{"formula": "CoFe2TeSe2", "sg": "Pmmn", "case": "(001) surface", "xc": "DFT (r2SCAN)", "valence band maximum below the vacuum level [eV]": 4.96}
{"formula": "rhombohedral ordered BaHf₀.₃₇₅Zr₀.₆₂₅O₃", "sg": "R3̄m, No. 166", "xc": "r2SCAN, of the electrons alone, at long wavelengths", "optical index n": 2.104}
{"formula": "triclinic TiSnF₆", "sg": "P1, No. 1", "xc": "DFT (r2SCAN)", "remark": "without LO-TO splitting", "highest Γ-point phonon frequency [cm⁻¹]": 694}
{"formula": "BaCuO2", "sg": "Cmcm", "case": "start: r²SCAN", "xc": "G0W0 from r2SCAN", "Eg (G0W0/r2SCAN) [eV]": 1.90, "smallest direct QP gap between same-spin bands from single-shot GW on r2SCAN [eV]": 1.94, "splitting between majority- and minority-spin conduction band minima in r²SCAN-based G0W0 [eV]": 0.00, "energy separation between the spin-up and spin-down valence band maxima in single-shot GW starting from r2SCAN [eV]": 0.00}
{"formula": "tetragonal AgCuHgGaS₄", "sg": "I4̄, No. 82", "case": "wavelength: 1064, thickness: 10", "xc": "r2SCAN, for the best-conducting or the mean polarisation", "lowest plasmon energy for the most conductive or the average polarisation [eV]": 1.34}
{"formula": "trigonal lead(IV) sulfide", "sg": "P3̄m1, No. 164", "xc": "hybrid DFT (HSE06)", "electron density-of-states effective mass (HSE06) [m0]": 1.07, "HSE06 conduction-band complexity factor": 5.8, "me* (HSE06, lightest direction) [m0]": 0.30, "largest principal electron effective mass (HSE06) [m0]": 0.35, "smallest HSE06-calculated vertical energy difference between the electron band and the next band near the CB edge [eV]": 2.75, "assured Fermi surface complexity factor for electrons from HSE06": 1}
{"formula": "Zr3SnO8", "sg": "I-42m", "xc": "hybrid DFT (HSE06)", "calculated electronic band gap [eV]": 5.50}
{"formula": "monoclinic GeSiB₅", "sg": "C2/m, No. 12", "xc": "r2SCAN+rVV10", "K0 [GPa]": 163}
{"formula": "Pd2Ga2O7", "sg": "C2/m", "xc": "hybrid DFT (HSE06)", "largest eigenvalue of the κl tensor at 300 K (HSE06 + BTE) [W m⁻¹ K⁻¹]": 30.83}
{"formula": "cubic MnIr₂Se₄", "sg": "Fd3̄m, No. 227", "xc": "hybrid DFT (HSE06)", "calculated minimum direct band gap [eV]": 1.66}
{"formula": "tetragonal Zr₅ReOs₄", "sg": "P4/m, No. 83", "xc": "DFT (r2SCAN)", "atomic volume [Å³ per atom]": 17.6}
{"formula": "orthorhombic BaCdSiS₄", "sg": "Ama2, No. 40", "xc": "r2SCAN+rVV10", "modulus of rigidity [GPa]": 18, "tensile modulus [GPa]": 47}